Calculated properties

Compound, Symmetry, Case, Functional, Result
MgLaSn (0 0 1), I4/mmm, 8.2 Å film, r²SCAN+SOC, work function 2.72 eV
SrCaO2 (1 1 0), P4/mmm, 17.4 Å film, LDA, computed smallest direct gap 3.062 eV
Ca2Al2SiGeO8F2, C2, -, HSE06, mean distance from Si to its 4 nearest neighbours 1.642 Å; mean distance from Ge to its 4 nearest neighbours 1.744 Å
Tl5F3Br2 (0 1 0), C2/m, 4.3 Å film, HSE03+SOC, ionization energy 5.68 eV
La9In3O2, P-3m1, "neutral La vacancy (13-fold site), 28-atom cell, from the pure elements", r2SCAN, defect formation energy 1.23 eV
V5Ru6Si, Cmmm, "v_V⁰ defect (next to 8 Ru), 36-atom cell", HSE06, density of states within about 0.4 eV of the Fermi level 0.682 states/eV per atom
SnTiPtSe6, P312, -, LDA+SOC, density of states within about 0.4 eV of the Fermi level 0.403 states/eV per atom
RhPd3Ge4, Pm, "neutral Ge vacancy (site 2 of 4), 32-atom cell, from the pure elements", PET-MAD-S 1.6 (machine-learned potential), defect formation energy 1.28 eV